First-principles data

HSE06 at r2SCAN's lattice gives the B–Te complex (B_Si–Te_Si) in Si (charge +1, C3v symmetry, local vibrational mode: the only one, 2-fold degenerate) a harmonic wavenumber (64-site cell, one k-point) of 655 cm-1.
HSE06 predicts that oxygen vacancy (V_O) close to the interface between amorphous Al2O3 and amorphous SiO2 (3.1 Å into the amorphous SiO2 from interface 1, at a site bonded to 2 Si) (remark: one site in one model; includes a wider rearrangement of the stack; this method missed its lab check; includes rebonding) has a mass-weighted displacement ΔQ between the charge states (+2/0) of 22.4 amu^½ Å.